CsRbPb2Br6 (space group P4/mmm) by revTPSS → hole mass (harmonic mean over directions) 0.171 m_e
C18H12N4 (space group P-1), (001) in-plane biaxial strain of +1.5% by r2SCAN+D3(BJ) (remark: doubtful) → hole mass (harmonic mean over directions) 0.861 m_e
Mg2CdI6 (space group C2/m) by rev-vdW-DF2 (remark: doubtful) → hole mass (harmonic mean over directions) 0.959 m_e
ordered Rb0.5K0.5C (space group Cc) by PBEsol (remark: doubtful) → hole mass (harmonic mean over directions) 4.921 m_e
Sc3SbIn2F14 (space group Imm2), under 20 GPa pressure by PBEsol → hole mass (harmonic mean over directions) 3.545 m_e
GeAsSe (space group Pnna), (001) in-plane biaxial strain of +2.25% by rev-vdW-DF2 → hole mass (harmonic mean over directions) 0.743 m_e, energy relative to the unstrained cell 6.003 meV/atom, mean in-plane stress, positive in tension 1.664 GPa
SbH4Br (space group P4/nmm) by EV93 → hole mass (harmonic mean over directions) 1.163 m_e
zirconium molybdate (space group C2/m), uniaxial strain ∥ [001]: -0.8% by vdW-DF-cx → hole mass (harmonic mean over directions) 2.224 m_e
C3H5NSe2 (space group P-1) by r2SCAN+D4 → hole mass (harmonic mean over directions) 1.551 m_e
high-pressure clinoenstatite (magnesium metasilicate) (space group C2/c), (100) in-plane biaxial strain of +1% by PBEsol (remark: doubtful) → hole mass (harmonic mean over directions) 2.697 m_e
BaSrTiS4 (space group P21/m) by PBEsol (remark: doubtful) → hole mass (harmonic mean over directions) 1.275 m_e
CO2 (space group Pbcn), at 4 GPa by rVV10 (remark: doubtful) → hole mass (harmonic mean over directions) 2.184 m_e
LiAgAlInS4 (space group I-4), +2.25% [001]/[100] shear strain by r2SCAN (remark: doubtful) → hole mass (harmonic mean over directions) 1.587 m_e
AuS2Br (space group C2221) by SCAN+rVV10 (remark: doubtful) → hole mass (harmonic mean over directions) 0.828 m_e
SbNO2Cl6 (space group Cmmm) by r2SCAN+D3(BJ) (remark: doubtful) → hole mass (harmonic mean over directions) 1.677 m_e
Rb2GeBr2I2 (space group I4/mmm), (001) in-plane biaxial strain of -1% by r2SCAN → hole mass (harmonic mean over directions) 0.153 m_e, energy relative to the unstrained cell 1.222 meV/atom, mean in-plane stress, positive in tension -0.481 GPa
caesium hexafluorobromate (space group R-3m), uniaxial strain ∥ [0001]: +3% by r2SCAN (remark: doubtful) → hole mass (harmonic mean over directions) 5.540 m_e
C4H12I4N2 (space group P-1), under 3 GPa pressure by r2SCAN+rVV10 → hole mass (harmonic mean over directions) 1.187 m_e
β-silicon nitride, [0001] axis strained by -2.4%, remaining dimensions unchanged by PBEsol → hole mass (harmonic mean over directions) 1.101 m_e, energy relative to the unstrained cell 10.96 meV/atom, uniaxial stress, positive in tension -13.86 GPa
palmierite-type Ba3Nb2O8 (space group R-3m), +1% equibiaxial strain in (0001), other strain components zero by revTPSS (remark: doubtful) → hole mass (harmonic mean over directions) 3.254 m_e
Mg3TeSe2 (space group Immm), (010) in-plane biaxial strain of +1% by GLLB-SC → hole mass (harmonic mean over directions) 0.547 m_e
Mg2PdO4 (space group Cmmm) by LDA → hole mass (harmonic mean over directions) 1.836 m_e
GaAl2Sb3 (space group P3m1) by PBEsol → hole mass (harmonic mean over directions) 0.105 m_e
ordered Ta1.5Nb0.5O5 (space group Cm), (001) in-plane biaxial strain of -0.8% by vdW-DF-cx (remark: doubtful) → hole mass (harmonic mean over directions) 2.126 m_e